Task: estimate the transition-state theory on optB88-vdW//r²SCAN+rVV10 result for triethylaluminium adsorbed on a full inhibitor layer of aniline (bound by aniline → C6H6N* + ½ H2; 1.9 per nm²), less one molecule per cell, on bare Ru(0001) (1.57 nm² cell, gas at 10 Pa) (remark: not checked against measurements; with estimated vibrations).
Answer: base-10 logarithm of the equilibrium fractional coverage of the intact adsorbate at 250 °C, without reactions 0.0